First-principles data

With r²SCAN, we obtain for neutral antisite S on the Mg sublattice (S$_{Mg}$) in Ta$_{2}$MgS$_{4}$ [Imm2, no. 44] (35-atom supercell) an average displacement of first-nearest-neighbor atoms away from the defect site of 0.095 Å and a largest displacement magnitude among host-lattice atoms of 1.397 Å.
Calculations on a neutral Br vacancy (site 1 of 2) in KNaSr2Br6 [R3] (30-atom cell, from the pure elements) with PET-OMat-S (machine-learned potential) yield a defect formation energy of 3.88 eV.
Calculations on In$_{2}$MgSr$_{8}$(010) [Immm, no. 71] (9.6 Å slab) with optB88-vdW yield an electron work function of 2.54 eV.
Calculations on neutral antisite P on the Pd sublattice (P$_{Pd}$) in PdRb$_{2}$P$_{2}$ [Cmcm, no. 63] (30-atom cell, chemical potentials of the pure elements) with PBEsol yield a defect formation energy of 1.93 eV.
With PET-OMat-S (machine-learned potential), we obtain for CdInGaSiAs4 [I-4] an isotropic shear modulus μ (Hill approximation) of 30.47 GPa, a VRH Young's modulus of 77.19 GPa, a highest zone-center phonon frequency of the computed cell of 355.7 cm^-1, an enthalpy of mixing ΔH$_{mix}$ from the I$\bar{4}$2m end members CdIn$_{2}$SiAs$_{4}$ and CdGa$_{2}$SiAs$_{4}$ of -0.808 meV/atom, a polycrystalline Poisson's ratio ν (Hill average) of 0.267 and a v$_{L}$ (polycrystal) of 4.356 km/s.
Calculations on a neutral S vacancy (site 2 of 4) in Pt2S2SeTe [Cm] (36-atom cell) with HSEsol yield an average DOS within approximately ±0.4 eV of the Fermi level of 0.161 states/eV per atom.
With AM05, we obtain for Zn at the In position (Zn$_{In}$) (site 1 of 5) in ordered In$_{0.875}$Ga$_{0.125}$As$_{0.875}$Sb$_{0.125}$ [Cm, no. 8] (sublattice concentration 1/14) (remark: doubtful: it includes the strain energy of another functional's geometry) a ΔE$_{sub}$ of 0.67 eV.
With PBEsol, we obtain for Si4CSn2Ge [P-4m2] an average DOS within approximately ±0.4 eV of the Fermi level of 0.273 states/eV per atom and an enthalpy of mixing ΔH$_{mix}$ from the P$\bar{4}$m2 end members Si$_{4}$CGe$_{3}$ and Si$_{4}$CSn$_{3}$ of 22.45 meV/atom.